First-principles data

bare W(110) versus amorphous SiO2 with 4.1 OH per nm², initial uptake of tetraisopropoxohafnium after the inhibitor (dimethylamino)trimethylsilane (100 Pa; a full layer wherever it stays), precursor at 10 Pa by transition-state theory on rev-vdW-DF2//r2SCAN+rVV10 (no better than guessing on published processes) (remark: this method missed its lab check on sticking probabilities; first steps on ideal surfaces, not a film's selectivity; one patch of a glass that a learned potential made; the slab has a lower form; this approach missed its lab check on selectivity; uptake on SiO2 may be too high; uptake on W(110) may be too high) => decadic logarithm of the uptake rate ratio r(W(110))/r(SiO2) at 150 °C 3.4, decadic logarithm of the uptake rate ratio r(W(110))/r(SiO2) at 250 °C 2.7